Computed values

According to DFT-HSE06, PtSbAs (space group P2_13) (remark: doubtful: it includes the strain energy of another functional's geometry) has an energy of formation of -0.65 eV/atom.